According to PBEsol on r²SCAN+rVV10 geometries, a coherent, periodic (111) multilayer of perovskite-phase BaTiO3 and BaZrO3 (1 and 1 cation planes in turn, stress-free, space group Fm-3m, pseudocubic axes a ≤ b ≤ c) (remark: not checked against measurements) has a mean Z*aa(Ti) of 6.62 e, a mean Born effective charge Z*bb of Ti of 6.62 e, a mean Born effective charge Z*cc of Ti of 6.62 e, a mean Z*aa(O) of -3.14 e, a mean Born effective charge Z*bb of O of -3.14 e and a mean Born effective charge Z*cc of O of -3.14 e.